formula	symmetry	system	functional	remark	result
Al substituting for Rh at the Σ5 (310)[001] symmetric tilt grain boundary in CsCl-type RhAl	-	substituting for Rh 2.1 Å from the boundary plane, one antisite atom per 0.84 nm²	r2SCAN	not checked against measurements	ΔE_seg from a substitutional site in bulk RhAl (negative = attractive) -0.78 eV
gaseous SiH3(NC4H8)	-	NC4H8: pyrrolidino	PBE0-D3(BJ)	-	dipole moment μ 1.23 D; HOMO level -6.40 eV; calculated energy difference between the LUMO and the HOMO 6.17 eV; E_ZPE 378.9 kJ/mol; molar entropy under standard conditions of pressure, 298 K 353 J/(mol K); ω of the strongest IR band (harmonic) 959 cm^-1
monoclinic HfO₂	P2₁/c, monoclinic	substitutional Cu on the Hf site, total spin moment of 1 μB in the 0 charge state and 2 μB in the -1 charge state, with a metastable structure in the -1 charge state	HISS	the same atoms are lower as another defect	mass-weighted atomic displacement between the relaxed 0 and -1 charge states 2.30 amu^½ Å; largest atomic displacement between the 0 and -1 charge states 0.18 Å
bare (111)-oriented rhodium surface	-	Si atom (bonded to 3 Cl and Si; one of 2 alike) of intact adsorbed Si2Cl6, adsorbate coverage of 1.01 per nm²	r²SCAN ΔSCF on r²SCAN+rVV10 geometries	its lab check passed, but had no case like this; at best metastable, as a reacted form is lower	Si 2p3/2 core-level binding energy relative to E_F (calibrated against one experimental peak) 102.41 eV
Ru (0001), bare	-	reaction HfCp(NMe2)3 → Hf(C5H5)(NMe2)2* + NMe2* (HfCp(NMe2)3 = (cyclopentadienyl)tris(dimethylamido)hafnium) at a full inhibitor layer of bis(dimethylamino)dimethylsilane (bound by SiMe2(NMe2)2 → SiC6H17N2* + ½ H2; 1.9 per nm²), slab cell with a surface area of 1.57 nm²	r²SCAN+rVV10	not checked against measurements; an unconfirmed saddle; the inhibitors move aside, over an unknown barrier	TS energy relative to separated reactants 2.14 eV; E_TS − E_IS, with the adsorbed state as initial state (IS) 2.93 eV; ΔE_TS, inhibited minus uninhibited surface, each at its best site 4.62 eV
zinc-blende SiGe	F-43m	interstitial B, an ordered alloy, net spin 1 μB at charge 0 and 0 μB at charge -1, in a metastable form at charge 0	DD-r²SCAN + one-dimensional multiphonon theory with HSE06 coupling	one charge is never the lowest (negative U); the carrier changes its orbital on the way; from an extrapolated curve; such values missed their lab check badly, and real capture can be far faster	σ_n (direct multiphonon, 300 K, q = 0) 2.3e-15 cm²
Si(100)-(2×1) with H-Si-Si-H surface dimers (one H per dimer atom)	-	trimethoxy(propyl)silane adsorbed, 1.18 nm² surface unit cell, gas-phase pressure of 10 Pa	transition-state theory on r²SCAN+rVV10	not checked against measurements	log10 of the fractional coverage of physisorbed or chemisorbed intact molecules in equilibrium with the gas at 250 °C, not counting reactions -10.0
amorphous mixed oxide of indium, gallium and zinc in the atomic proportions 3:1:2	-	In atom (neighbours O at 2.08, 2.09, 2.09, 2.19 and 2.26 Å; nearest metal In at 3.14 Å; 4.9 Å from the defect) at an O vacancy (charge +1; the missing O was bonded to 2 In and 1 Ga; nearest metals Ga at 1.7 Å, In at 2.1 Å, In at 2.4 Å, Ga at 3.4 Å and Zn at 3.5 Å)	r2SCAN	not checked against measurements; a learned potential made the glass; this method's Ga and In couplings were 30 to 70% too small in two measured radicals; the isotropic part lacks core polarization; this form is never the stable one in HSE06	¹¹⁵In hyperfine tensor average (A_xx + A_yy + A_zz)/3 136 MHz; ¹¹⁵In HFCC (smallest-magnitude principal component) 131 MHz; ¹¹⁵In HFCC (intermediate-magnitude principal component) 132 MHz; A_max(¹¹⁵In) (hyperfine principal value of largest magnitude) 145 MHz
amorphous Ga-Zn-O with Ga:Zn = 1:1	-	O atom (bonded to 2 Ga and 1 Zn; 3.30 Å from the defect) at an O vacancy (charge +2; the missing O was bonded to 1 Ga and 3 Zn; nearest metals Ga at 2.5 Å, Zn at 2.6 Å, Zn at 2.7 Å, Zn at 2.8 Å and Ga at 3.6 Å)	r2SCAN	not checked against measurements; a learned potential made the glass; includes a lasting rearrangement of the glass; without the cell's charged background, about 0.2 eV higher per unit of positive charge; with the core hole its sign may differ	initial-state O 1s binding energy relative to the average for oxygen in the defect-free film -0.39 eV; initial-state ΔBE(O 1s) vs. the same atom without the defect -0.08 eV
Co (0001), bare	-	WCl5 adsorbed, slab cell with a surface area of 0.84 nm²	transition-state theory on r²SCAN+rVV10	its electronic state is in doubt	Arrhenius activation energy of molecular desorption at 250 °C 4.06 eV; log₁₀ of the Arrhenius prefactor for desorption of the intact molecule, in s⁻¹, at 250 °C 18.0; decadic logarithm of the molecular desorption rate constant in s⁻¹ at 150 °C -30.4; decadic logarithm of the molecular desorption rate constant in s⁻¹ at 250 °C -21.1; decadic logarithm of the molecular desorption rate constant in s⁻¹ at 350 °C -14.8; decadic logarithm of the molecular desorption rate constant in s⁻¹ at 450 °C -10.3
extra Cu atom in borophosphosilicate glass with 3 B and 2 P per 14 Si	-	E_F = E_g/2 above the VBM	HSE06 on r²SCAN geometries	not checked against measurements; the glass is a bond-switching model	q of the most stable charge state 1 e
amorphous Ga-Zn-O with Ga:Zn = 1:2	-	Zn atom (bonded to 4 O; 3.71 Å from the defect) at an O vacancy (charge 0; the missing O was bonded to 2 Ga and 2 Zn; nearest metals Ga at 1.6 Å, Ga at 1.7 Å, Zn at 2.6 Å, Zn at 2.8 Å and Zn at 3.3 Å)	LAK on r²SCAN geometries	such values missed their lab check; a learned potential made the glass; includes a lasting rearrangement of the glass	⁶⁷Zn quadrupolar coupling constant C_Q 19.9 MHz